Mn2VB4 in P1
functional: GGA-PBEsol
E_form: -0.59 eV atom⁻¹